First-principles data

transition-state theory on HSE06-D3(BJ)//r²SCAN+rVV10 with a CCSD(T) cluster correction run on (111) surface of germanium with every outermost atom terminated by a single hydrogen atom, etch step (*Ge)SiH2F + HCl(g) → *GeH + SiH2ClF(g) (HCl breaking the last Si-Ge back bond), 1.25 nm² cell (remark: r2SCAN+rVV10 missed its lab check on barriers) finished: common logarithm of the rate in s⁻¹ per empty site for crossing the barrier from the gas at 1 Torr and 25 °C = -19.3, common logarithm of the rate in s⁻¹ per empty site for crossing the barrier from the gas at 1 Torr and 250 °C = -10.1, common logarithm of the rate in s⁻¹ per empty site for crossing the barrier from the gas at 1 Torr and 600 °C = -5.0, log base 10 of the per-second reaction rate constant of the adsorbed species at 25 °C = -13.5, log base 10 of the per-second reaction rate constant of the adsorbed species at 250 °C = -2.9
transition-state theory on HSE06-D3(BJ)//r²SCAN+rVV10 with a ωB97M-V cluster correction run on (101) surface of α-cristobalite SiO₂ with 4.9 Q³ silanols per nm², reaction Ge-O-H* + InMe3 → Ge-O-InMe2* + CH4 (next cycle's ligand exchange; following O-H* + GeCl4 → O-GeCl3* + HCl and then O-GeCl3* + H2O → O-GeCl2(OH)* + HCl and then O-GeCl2(OH)* + H2O → O-GeCl(OH)2* + HCl and then O-GeCl(OH)2* + H2O → O-Ge(OH)3* + HCl; the grafted Ge is bonded to one O of the surface), 1.63 nm² cell (remark: r2SCAN+rVV10 missed its lab check on barriers) finished: log_10 r for barrier crossing from the gas phase (r in s⁻¹ per unoccupied site, p = 1 Torr, T = 100 °C) = 2.4, log_10 r for barrier crossing from the gas phase (r in s⁻¹ per unoccupied site, p = 1 Torr, T = 200 °C) = 2.0, log_10 r for barrier crossing from the gas phase (r in s⁻¹ per unoccupied site, p = 1 Torr, T = 300 °C) = 1.7, log_10 r for barrier crossing from the gas phase (r in s⁻¹ per unoccupied site, p = 1 Torr, T = 400 °C) = 1.6, base-10 log of the elementary-step rate constant, in s⁻¹, from the adsorbed initial state at 100 °C = 2.8, base-10 log of the elementary-step rate constant, in s⁻¹, from the adsorbed initial state at 200 °C = 4.8
transition-state theory on RPBE//r²SCAN+rVV10 run on bare β-Si₃N₄(0001) slab, etch step CHF3(g) → CHF (on 1 N) + 2 F (each on 1 Si), with the surface's Si-N parted, and Si-N and Si-N formed (CHF3 breaking its C-F bond), 1.50 nm² cell (remark: not checked against measurements; the surface is metastable, as it has a lower form) finished: common logarithm of the rate in s⁻¹ per empty site for crossing the barrier from the gas at 1 Torr and 600 °C = 0.7
transition-state theory on r²SCAN+rVV10 run on Si(110), with one H on each top Si atom, etch step (*Si)(*SiH)2SiBr + HBr(g) → (*SiH)2SiBr2 + *SiH (HBr breaking the Si-Si back bond), 1.25 nm² cell (remark: this method missed its lab check on barriers) finished: common logarithm of the rate in s⁻¹ per empty site for crossing the barrier from the gas at 1 Torr and 25 °C = -32.6, common logarithm of the rate in s⁻¹ per empty site for crossing the barrier from the gas at 1 Torr and 250 °C = -17.2, common logarithm of the rate in s⁻¹ per empty site for crossing the barrier from the gas at 1 Torr and 600 °C = -8.8, log base 10 of the per-second reaction rate constant of the adsorbed species at 25 °C = -26.0, log base 10 of the per-second reaction rate constant of the adsorbed species at 250 °C = -9.4
transition-state theory on r²SCAN+rVV10 run on hydroxylated Al₂O₃(0001) of the α phase, with 15.3 bridging OH groups per nm², reaction O-H* + AsCl3 → O-AsCl2* + HCl (first ligand exchange), 1.37 nm² cell (remark: this method missed its lab check on barriers) finished: log_10 r for barrier crossing from the gas phase (r in s⁻¹ per unoccupied site, p = 1 Torr, T = 200 °C) = 4.4, log_10 r for barrier crossing from the gas phase (r in s⁻¹ per unoccupied site, p = 1 Torr, T = 300 °C) = 3.7, log_10 r for barrier crossing from the gas phase (r in s⁻¹ per unoccupied site, p = 1 Torr, T = 400 °C) = 3.3, base-10 log of the elementary-step rate constant, in s⁻¹, from the adsorbed initial state at 100 °C = 6.8, base-10 log of the elementary-step rate constant, in s⁻¹, from the adsorbed initial state at 200 °C = 7.9, base-10 log of the elementary-step rate constant, in s⁻¹, from the adsorbed initial state at 300 °C = 8.7